First-principles data

| Formula | Space group | System | Method | Remark | Result |
|---|---|---|---|---|---|
| dimer-reconstructed Ge(100)-(2×1) surface with each dimer atom capped by one Cl | - | etch step (*Ge)GeCl3 + Br(g) → *Ge• + GeBrCl3(g) (Br• breaking the last Ge-Ge back bond; once the site has reacted with 2 Cl2), 1.28 nm² cell | transition-state theory on HSE06-D3(BJ)//r²SCAN+rVV10 | this method missed its lab check on barriers; includes the strain of a crowded layer; semilocal DFT tends to lower or remove radicals' barriers; without the halogen atom's spin-orbit coupling | log10 of the rate of crossing the barrier in s⁻¹ (from the gas at 1 Torr, per free site, 25 °C) -1.0; log10 of the rate of crossing the barrier in s⁻¹ (from the gas at 1 Torr, per free site, 250 °C) 1.1; log10 of the rate of crossing the barrier in s⁻¹ (from the gas at 1 Torr, per free site, 600 °C) 2.4 |
| monoclinic HfO2 | - | complex formed by C replacing O and Sc replacing Hf, charge +1, spin 1, on the O site with 3 Hf at a mean 2.08 Å, about C1 symmetry, nucleus: O with 4 Hf at 2.16 to 2.29 Å, 2.65 Å from the atom with the most spin | HSE06 | the ground state is unsure | net p spin on the atom (in its PAW sphere) 0.018 electrons |
| gas-phase ligand-exchange reaction Ti(CH3)Br3 + Al(CH3)3 → Ti(CH3)2Br2 + Al(CH3)2Br | - | - | transition-state theory with Eckart tunneling on ωB97M-V//ωB97X-D3(BJ) | not checked against measurements; a lower saddle may exist; overstated, as the saddle lies below the reactants | log10 of the reaction probability per collision (100 °C, high-pressure limit) -5.4; log10 of the reaction probability per collision (200 °C, high-pressure limit) -5.5; log10 of the reaction probability per collision (300 °C, high-pressure limit) -5.6; log10 of the reaction probability per collision (400 °C, high-pressure limit) -5.6 |
| AlN | P63mc | (10-10) cleavage with Zn replacing Al atoms at the fracture plane, wurtzite structure, 1.62 Zn per nm² or 1 per 4 primitive cells of the plane, neutral cell, cut between atomic planes 1.79 Å apart, with Al and N outermost on both sides | PBEsol on rescaled r²SCAN geometries | not checked against measurements | change in the rigid work of separation per Zn atom (from the pure crystal's) -1.44 eV; peak traction (in rigid separation, estimated at r2SCAN's peak opening) 40.0 GPa; relative change in the peak traction (from the pure crystal's, estimated at r2SCAN's peak opening) -4.9 % |